Pr2Zr3O8Cl2 (space group Pbcn) by the study of doping limits (r2SCAN, against HSE06's band edges) => n-type doping limit below the conduction-band bottom 0.92 eV
Heusler Co2NbAl (space group Fm-3m) by r2SCAN+rVV10 => shear modulus 113 GPa, Young's modulus 287 GPa
Mg2GeO4 (space group Fd-3m, #227), Co_i by the study of a defect (r2SCAN, against HSE06's band edges) => defect's formation energy in mid-gap, under the growth that favours it 4.24 eV, interstitial's formation energy in mid-gap, from its element 4.24 eV
ScRh2Sn2 (space group Pmmn) by DFT-r2SCAN => magnetic moment 0.00 μB per atom
La16Pd15AuSb32 (space group I-42m, #121) by r2SCAN+rVV10 => formation energy -0.98 eV per atom
Cu2HgSnTe2S2 (space group P1, #1) by r2SCAN+rVV10 => computed band gap 0.10 eV
CaMg8Be7Te16 (space group I-4, #82) by HSEsol => magnetic moment 0.00 μB per atom
Sc3GeSe2 (131) (space group C2/m, #12) by r2SCAN+rVV10 => work function 3.48 eV
Sc5Ga2Sb (space group Cmcm, #63), slab: large by RPBE => adsorption energy of O by RPBE -3.423 eV
HgGeN2 (space group Pna21, #33) by DFT-HSE06 => complexity factor of the electrons in HSE06 0.9, electron mass in HSE06, in the lightest direction 0.14 mₑ, electron mass in HSE06, in the heaviest direction 0.16 mₑ, least vertical distance from the electrons' band to the next, near its edge, in HSE06 2.76 eV, assured complexity factor of the electrons in HSE06 0.9, assured density-of-states mass of the electrons in HSE06 0.14 mₑ
Ag2GaAlO4 (space group P-3m1, #164) by DFT-HSE06 => computed least direct gap 3.84 eV, computed band gap with spin-orbit coupling 2.44 eV, density 6.78 g/cm³, energy above competing phases 9 meV/atom
Mn3Fe2Si3 (space group P63/mcm) by DFT-r2SCAN => shear modulus 91 GPa, Young's modulus 229 GPa
PrBi7Zr6O24 (space group P1) by DFT-HSE06 (remark: without spin-orbit coupling) => complexity factor of the electrons in HSE06 1.2, electron mass in HSE06, in the lightest direction 0.46 mₑ, electron mass in HSE06, in the heaviest direction 3.65 mₑ, least vertical distance from the electrons' band to the next, near its edge, in HSE06 0.37 eV, assured complexity factor of the electrons in HSE06 1.2, assured density-of-states mass of the electrons in HSE06 0.74 mₑ
AlAsO3 (space group R-3, #148) by r2SCAN, of the electrons alone, at long wavelengths => birefringence 0.114, refractive index 1.819
TiIrGe (211) (space group Ima2, #46) by DFT-r2SCAN => surface energy 1.72 J/m²
KCuPdSe5 (space group P21/m, #11) by r2SCAN+rVV10 => density 5.20 g/cm³, energy above competing phases -14 meV/atom, cohesive energy 3.37 eV/atom
BaMgBiF (103) (space group P4/nmm, #129) by r2SCAN+rVV10 => surface energy 0.67 J/m²
Hf2BiN (space group P63/mmc, #194) by DFT-r2SCAN => bulk modulus 148 GPa
Ba5Sb2O2 (space group Ima2, #46) by DFT-r2SCAN => formation energy -1.98 eV per atom
HgCd2Se2S (space group P3m1, #156) by DFT-HSE06 => volume 28.0 Å³ per atom
Na2CdSnS4 (space group I-4, #82) by DFT-HSE06 => computed band gap 3.07 eV
Na2PdS2 (space group Cmc21, #36) by DFT-r2SCAN => volume 19.8 Å³ per atom
Ni8Rh15VO32 (space group Cm) by r2SCAN+U (remark: the magnetic order is undecided) => magnetic moment 0.11 μB per atom
AcIr2Zn4 (space group P42/mnm, #136) by DFT-r2SCAN => bulk modulus 116 GPa